DFT results

[r²SCAN+U+rVV10] Br6 Cr1 K1 Rb2 in P2_1/c, no. 14: E_hull = 25 meV per atom, density ρ = 3.71 g/cm³